Computed values

Formula  Method  Remark  Thermochemical threshold Eth(0 K) [eV]
the gas-phase dissociative electron attachment e⁻ + SnH2(tBu) → SnH2 + tBu⁻  ωB97M-V//ωB97X-D3(BJ)  not checked against measurements  1.46